According to DFT (r2SCAN), an O atom (bonded to 1 Ga and 2 Zn; 3.14 Å from the defect) (the higher in shift of 2 such) at an O vacancy (charge 0; the missing O was bonded to 1 Ga and 3 Zn; nearest metals Ga at 1.4 Å, Zn at 1.7 Å, Zn at 1.7 Å, Zn at 2.3 Å and Zn at 3.3 Å) in non-crystalline In–Ga–Zn oxide with [In]:[Ga]:[Zn] = 1:1:2 (remark: not checked against measurements; a learned potential made the glass; with the core hole its sign may differ) has an O 1s XPS binding energy shift (initial-state approximation) referenced to the mean of all O sites in the defect-free film of -0.04 eV and an initial-state contribution to the O 1s binding energy shift, referenced to the same atom with no defect present of 0.03 eV.
At the r2SCAN+rVV10 level, an O vacancy near the interface of amorphous Al2O3 on amorphous SiO2 (6.1 Å into the amorphous SiO2 from interface 1, total charge 0, reaction: among the atoms of Si-Si + H2O, a step that breaks O-H and forms Si-H) (remark: one path at one site in one model; may include a change elsewhere in the stack; the start is hardly a minimum; not checked against measurements) shows a total-energy change from initial to final state of -3.45 eV.
At the r2SCAN+rVV10 level, an individual P atom on the (100) surface of W (remark: this method missed its lab check on barriers; the slab's magnetism may be an artefact) shows an E$_a$ for hopping along the fast-diffusion direction of 1.912 eV and a hopping diffusion barrier E$_{hop}$ along the next-easiest direction after the easiest of 1.923 eV.
At the harmonic transition-state theory on RPBE//rev-vdW-DF2 level, dissociation of adsorbed Rh(acac)(CO)$_2$ into Rh(CO)$_2$* and acac* on rhodium(111) bearing a CO precoverage of 7.6 nm⁻² (1.57 nm² cell, acac: acetylacetonate) (remark: the barrier may be far too high, as the path may not begin at the reactant's lowest pose; the barrier may be far too high, as the top wasn't joined to the reactant; no saddle, as the path falls straight to the products; may be too fast, as any rise to the separated fragments isn't counted; the reactant is unbound in this method, so this means little) shows a 200 °C forward rate constant, log10(k/s⁻¹) of -16.5, a 300 °C forward rate constant, log10(k/s⁻¹) of -11.6 and a 400 °C forward rate constant, log10(k/s⁻¹) of -8.2.
According to ωB97M-V//r2SCAN+rVV10, the reaction O-AlMe(OiPr)* + O3 → O-AlMe(OCMe2-OOOH)* (oxidant's insertion; following O-H* + AlMe2(OiPr) → O-AlMe(OiPr)* + CH4; the grafted Al is bonded to one O and one OH of the surface) on hydroxylated (0001) surface of α-Al$_2$O$_3$ with a bridging OH density of 15.3 nm⁻² (lateral cell area of 1.37 nm²) (remark: not checked against measurements) has a reaction energy relative to the separated reactants of -2.80 eV and a reaction energy relative to the separated reactants, product at the best site found of -2.95 eV.
At the LAK ΔSCF on r2SCAN geometries level, an In atom (with a share of the trapped electrons; neighbours O at 2.15, 2.21 and 2.22 Å; nearest metal Ga at 2.69 Å; 3.52 Å from the defect) at interstitial H (charge -1; as a hydroxyl; nearest metals Ga at 2.6 Å, Ga at 2.6 Å, In at 2.6 Å, Ga at 2.6 Å and In at 2.7 Å) in non-crystalline In–Ga–Zn oxide with [In]:[Ga]:[Zn] = 3:2:1 (remark: not checked against measurements; a learned potential made the glass; it may ionize in a larger cell; metals trap two of the electrons, and in HSE06 such forms are almost never as stable as charge +1; without the cell's charged background, about 0.2 eV higher per unit of positive charge) shows an In 3d XPS binding energy shift vs. the mean over In atoms in the defect-free film of -0.33 eV.
According to r2SCAN ΔSCF on r2SCAN+rVV10 geometries, a surface O atom (bonded to H and Hf, and to Al of the adsorbate; 0.2 Å below the adsorbate-free surface's top heavy atom) beside the adsorbed product of the step O-H* + AlMe2(OiPr) → O-AlMe(OiPr)* + CH4 on hydroxylated m-HfO$_2$($\bar{1}$11) termination (per nm²: 2.3 terminal OH, 2.3 μ-OH, 2.3 H$_2$O) (adsorbate coverage of 0.76 per nm²) (remark: its lab check passed, but had no case like this; the product may have lower forms) has an O 1s core ionization energy (relative to the vacuum level of the surface with no adsorbate, calibrated using one experimental peak) of 537.33 eV, an O 1s binding energy shift relative to the substrate peak of 2.59 eV, an O 1s initial-state shift vs. the substrate line of 1.26 eV and an O 1s XPS shift due to final-state effects, measured from the substrate's own peak of 1.33 eV.
According to RPBE//rev-vdW-DF2, the reaction SiHCl$_3$* → SiCl$_3$* + H* on Si-terminated NbSi$_2$(10$\bar{1}$2) precovered with 3.9 CH$_3$O per nm² (lateral cell area: 1.53 nm²) (remark: it may split as it lands; the saddle is mainly another motion than the bond's breaking; the reactant is unbound in this method, so this means little) has an activation energy (E$_a$) relative to the adsorbed reactant state of 0.52 eV.
At the r2SCAN-D4//ωB97X-D3(BJ) level, MoOCl$_2$I$_2$ + HI → MoOClI$_3$ + HCl (gas-phase protonolysis) (remark: the same calculation in ωB97M-V missed its lab check on activation energies) shows an activation enthalpy at 298 K relative to the separated reactants on the singlet surface of 30.7 kJ/mol.
According to r2SCAN+rVV10, a vanadium atom occupying a Ge lattice site in orthorhombic germanium(II) selenide (remark: this charge state isn't settled) has a Bader charge on V for defect charge state q = -1 of 1.15 e.
At the r2SCAN on r2SCAN+rVV10 geometries level, γ-InSe:As (R3m) with 3.12% of Se replaced by As (5.3 × 10^20 cm^-3) (bulk, supercell with neutral dopants, site next to 3 In in the lower (−z) half-layer, fixed undoped r2SCAN+rVV10 lattice, Wyckoff site symmetry 3m, spin-orbit coupling omitted) (remark: the same calculation in HSE06 missed its lab check; another form is close in energy, and other methods may prefer it) shows a theoretical bandgap shift upon doping, measured between the host-like band edges of -0.078 eV.
At the transition-state theory with Eckart tunneling on PW6B95-D3(BJ)//ωB97X-D3(BJ) level, the gas-phase protolysis Ti(N(CH3)2)3Cp + CH3OH → Ti(N(CH3)2)3(CH3O) + CpH (remark: the same calculation in ωB97M-V missed its lab check on rates; part of the path wasn't followed, so the barrier may be higher) shows a log10 of the high-pressure-limit rate constant (cm³ molecule⁻¹ s⁻¹) at 100 °C of -24.8, a log10 of the high-pressure-limit rate constant (cm³ molecule⁻¹ s⁻¹) at 200 °C of -22.8, a log10 of the high-pressure-limit rate constant (cm³ molecule⁻¹ s⁻¹) at 300 °C of -21.4 and a log10 of the high-pressure-limit rate constant (cm³ molecule⁻¹ s⁻¹) at 400 °C of -20.4.
At the r2SCAN on HSE06 geometries level, the Hf$_\text{Al}$–Ca$_\text{Al}$ center in wurtzite aluminium nitride (charge +1, spin 1/2, about C1 symmetry, nucleus: N with 3 Al at 1.90 to 1.94 Å and 1 Ca at 2.19 Å, with the most spin) (remark: in a test radical the isotropic part was over 25% off the all-electron value) shows an isotropic hyperfine parameter A$_{iso}$ of ¹⁴N of 42.7 MHz and a ¹⁴N dipolar HFCC A$_{dip}$ (A∥ = A$_{iso}$ + 2A_dip) of 33.4 MHz.
According to r2SCAN on r2SCAN+rVV10 geometries, F-doped 2H-WS$_2$ (P63/mmc, 6.25% of S sites substituted, 2.3×10²¹ cm⁻³) (bulk van der Waals crystal, ordered neutral dopants, lattice fixed at undoped-host r2SCAN+rVV10 values, m (Cs) site, without spin-orbit coupling) (remark: not checked against measurements; another form is close in energy, and other methods may prefer it) has a F contribution to the conduction band minimum of 2.3 % and a conduction band edge spin splitting (minority minus majority) of -0.043 eV.
According to DFT (r2SCAN), Au$_\text{C}$ in cubic diamond (carbon) (net magnetization 2 μB (q = -1), 1 μB (q = -2)) (remark: such energies were too low in their lab check) has a vertical emission energy for radiative electron capture at charge state -1 of 0.11 eV, a vertical excitation energy from the defect level to the CBM, initial charge state -2 of 0.38 eV, a vertical emission energy for recombination of a valence band hole with the defect in charge state -2 of 3.97 eV and a vertical photoionisation energy for hole release from charge state -1 of 4.25 eV.
According to DD-RSH-CAM, Pd$_\text{In}$ in Al$_7$InN$_8$ (Cm) (alloy with ordered site occupancies) has a r$_{min}$(Pd–N), charge state q = +2 of 1.93 Å, a magnitude of the Pd displacement from its lattice site for defect charge +2 of 0.07 Å, a r$_{min}$(Pd–N), charge state q = +1 of 1.96 Å, a magnitude of the Pd displacement from its lattice site for defect charge +1 of 0.04 Å, a r$_{min}$(Pd–N), charge state q = 0 of 2.06 Å and a magnitude of the Pd displacement from its lattice site for defect charge 0 of 0.00 Å.